Q: What does r²SCAN give for the (10-10) surface of MgNi (P63/mmc) (12.9 Å film)?
A: The ⟨dNN⟩ is 2.509 Å, the distance between the top and bottom atomic planes of the slab is 11.46 Å and the closest atom–atom distance is 2.249 Å.

Q: What does r2SCAN+SOC give for the (100) surface of BaPtPdIn2 (P4/nmm) (9.5 Å film)?
A: The calculated E_gap is 0.00 eV.

Task: estimate the r²SCAN result for W3Ta3SiGe2 (P-6, hexagonal).
Answer: DOS within ~0.4 eV of EF 0.370 states/eV per atom and TaWSi–TaWGe mixing energy (P-62m endmembers as reference) 19.11 meV atom⁻¹

Q: What does PET-OMat-S (machine-learned potential) give for Na2Cs2SeTe (P4mm, tetragonal)?
A: The c44 is 6.73 GPa, the νH is 0.267, the polycrystalline longitudinal sound velocity is 2.643 km/s, the shear sound speed (polycrystalline) is 1.490 km/s and the Debye temperature from elastic wave velocities is 146.6 K.

Q: What does r2SCAN+D3(BJ) give for Ce2O2S (P-3m1, trigonal)?
A: The DOS within ~0.2 eV of EF is 1.015 states/eV per atom and the largest local spin magnetic moment μ_spin is 0.890 Bohr magnetons.

Task: estimate the r²SCAN result for Al5InN4P2 (Cm, monoclinic).
Answer: DOS within ~0.4 eV of EF 0.037 states/eV per atom

Q: What does r2SCAN+D4 give for a Bi substitutional on Mg (site 2 of 2) in magnesium sulphide (Pmmn, orthorhombic) (1 out of 24)?
A: The total spin moment per cell is 1 Bohr magnetons.

Task: estimate the r²SCAN result for a neutral Sr vacancy in SrHfIr2Al (I-4m2) (25-atom cell).
Answer: DOS within ~0.4 eV of EF 0.472 states/eV per atom

Task: estimate the HSE06 result for a (100) slab of gallium(III) oxide (Pbcn, orthorhombic) (t_film = 7.4 Å).
Answer: ⟨dNN⟩ 1.885 Å, distance between the top and bottom atomic planes of the slab 5.767 Å and closest atom–atom distance 1.844 Å

Task: estimate the MGGAC result for a (100) slab of ZnCo2Sc2 (Immm, orthorhombic) (t_film = 7.9 Å).
Answer: DOS within ~0.2 eV of EF 0.765 states/eV per atom

Q: What does PBEsol give for Ni5Si (P-62m, hexagonal)?
A: The volume per atom is 10.3 Å^3/atom.

Q: What does HSE06 give for rock-salt CaO (Fm-3m)?
A: The polycrystalline shear modulus in the Voigt-Reuss-Hill approximation is 80.53 GPa, the Hill Young's modulus EH is 195.8 GPa, the c11 is 221.0 GPa, the c12 is 61.55 GPa, the c44 is 81.08 GPa and the νH is 0.215.
When it is measured, the shear modulus is 81 GPa (rock salt, 298 K, Hill average of single-crystal constants, ultrasonic pulse), the Young's modulus is 200 GPa (ceramic), the C11 is 223 GPa (NaCl type, single crystal, 298 K, adiabatic), the C12 is 59 GPa (NaCl type, single crystal, 298 K, adiabatic), the C44 is 83 GPa and the Poisson's ratio is 0.23.

Task: estimate the HSE06 result for Hg4Cd3STe6 (Cm, monoclinic).
Answer: unit-cell edge length a 15.18 Å, b 4.583 Å, unit cell dimension c 13.68 Å, ρ 6.795 g cm⁻³, ⟨dNN⟩ 2.762 Å and β (conventional cell) 95.65 deg

Q: What does r²SCAN give for Ni substituting for Li (site 1 of 2) in Li2PbGeCl6 (R3) (1 in 6) (remark: doubtful: the run may have ended in a false, metastable or unconverged electronic or spin state)?
A: The substitution energy is 4.03 eV.

Task: estimate the r2SCAN+D3(BJ)-ATM result for a (010) slab of NbVO4 (C2/c, monoclinic) (t_film = 10.0 Å).
Answer: magnetization M 0.33 μB per atom

Task: estimate the HSE06 result for a C substitutional on P (5-fold site) in tungsten diphosphide (Cmc21, orthorhombic) (dopant: C, 4.17%).
Answer: DOS within ~0.4 eV of EF 0.147 states/eV per atom